DFT results

* gas-phase protolysis Ru(EtCp)2 + N2H4 → Ru(NH2NH)(EtCp) + EtCpH, EtCpH: 1-ethylcyclopentadiene: ωB97M-V//ωB97X-D3(BJ) Eckart tunneling factor at the highest transition state (100 °C) 1, Eckart tunneling factor at the highest transition state (200 °C) 1, Eckart tunneling factor at the highest transition state (300 °C) 1, Eckart tunneling factor at the highest transition state (400 °C) 1